DFT results

| Formula | System | Functional | Remark | Result |
|---|---|---|---|---|
| Si(100)-(2×1), with one H on each dimer atom | etch step (*Si)2(*SiH)SnF + HF(g) → (*Si)2SnF2 + *SiH2 (HF breaking the Sn-Si dimer bond; Sn in place of the reacting Si atom), 1.18 nm² cell | HSE06-D3(BJ)//r2SCAN+rVV10 with a ωB97M-V cluster correction | r2SCAN+rVV10 missed its lab check on barriers | activation energy from the adsorbed state 1.52 eV; transition-state energy relative to the separated reactants 0.96 eV; backward activation energy E_a,b 1.48 eV |
| a-SiO2 surface, OH coverage 4.1 nm⁻² | reaction O-SiH3* + H2O → O-SiH2(OH)* + H2 (co-reactant's ligand exchange; following O-H* + SiH3(NiPr2) → O-SiH3* + HNiPr2; the grafted Si is bonded to one O of the surface), 1.45 nm² cell | HSE06-D3(BJ)//r2SCAN+rVV10 | r2SCAN+rVV10 missed its lab check on barriers; one patch of a glass that a learned potential made | activation energy from the adsorbed state 1.21 eV; transition-state energy relative to the separated reactants 0.58 eV; reverse activation energy from the adsorbed products 1.79 eV |
| amorphous MgSiO3 | reaction Si-O + NH3 → Si-NH2 + H-O of one molecule with one Si-O bond, mean over 3 typical bonds | r2SCAN on r2SCAN+rVV10 geometries | barely checked against measurements; a learned potential made the glass; probably about 0.2 eV too low, to judge by coupled cluster on molecules; the search is unsure in glasses with a metal; at some sites the attacked bond doesn't fully break; includes the molecule's move from another atom, where it may react more easily | barrier height from the molecule's lowest-energy configuration adjacent to the bond 2.38 eV |
| TiN (100), bare | reaction Mo(PhEt)2 → Mo(PhEt)* + PhEt* (Mo(PhEt)2 = bis(ethylbenzene)molybdenum) at a full inhibitor layer of aniline (bound by aniline → C6H6N* + ½ H2; 4.5 per nm²), 1.78 nm² cell | r2SCAN+rVV10 | not checked against measurements; a surface atom is drawn up, over an unknown barrier; from a constrained structure, not a true saddle; its electronic state is in doubt | activation barrier from the adsorbed state 5.41 eV |
| Cl-terminated Si(001)-(2×1) | reaction C (second layer) + Si (top layer) → C (top layer) + Si (second layer) (direct exchange between the top two layers; the two bonded atoms swap places directly, with no adatom or vacancy to help), 2.36 nm² cell | RPBE//r2SCAN+rVV10 | not checked against measurements | forward activation energy 3.13 eV; activation energy of the reverse reaction starting from an intermediate 1.86 eV |
| amorphous Al2O3 surface with an F coverage of 7.2 nm⁻² | ligand transfer F* + TiCl4 → Cl* + TiFCl3, which hands Cl to a top Al atom (originally bonded to 2 O and 2 F), 1.11 nm² cell | r2SCAN+rVV10 | this method missed its lab check on barriers; a higher saddle may lie on the way; a lower path may exist; much of the barrier may be the way back from a partly reacted state; one patch of a glass that a learned potential made; the surface is metastable, as it has a lower form | activation energy from the adsorbed state 0.79 eV; transition-state energy relative to the separated reactants -0.23 eV; reverse activation energy from the adsorbed products 0.75 eV; overall barrier including desorption (largest rise from any state to a later one) 1.04 eV |
| bare Ru(10-10) | etch step NF3(g) → F (on 1 Ru) + NF2 (on 1 Ru) (NF3 breaking its N-F bond), 0.92 nm² cell | r2SCAN+rVV10 | not checked against measurements; no saddle was found; r2SCAN+rVV10's magnetism here may be an artefact | activation barrier relative to the initial state 0.00 eV |
| clean AlN(11-20) | reaction Si (adatom) + Al (top layer) → Si (top layer) + Al (adatom) (an adatom's exchange into the top layer), 1.07 nm² cell | r2SCAN+rVV10 | not checked against measurements; its electronic state is in doubt | forward activation energy 1.58 eV; ΔE‡_rev 1.96 eV |